Computed values

formula  space group  method  result
Cu3AsSe2S2  Fmm2  r2SCAN  bulk modulus K 74 GPa
FeCo$_{4}$Ni$_{4}$  I4/mmm  r2SCAN  real part of the dielectric function at 633 nm -9.7; imaginary part of the dielectric function at 633 nm 23